Simulation summary

| Crystal | Case | Method | Remark | Energy of formation relative to the bulk [eV] |
|---|---|---|---|---|
| surface vacancy in fcc Ir(100) | ideal bulk-truncated surface | r2SCAN meta-GGA | not checked against measurements | 0.67 |